niobium diffusing through bulk rhodium; DFT (PBEsol) (remark: the same calculation in r2SCAN missed its lab check); Nb–V pair migration energy (Rh sites): 2.09 eV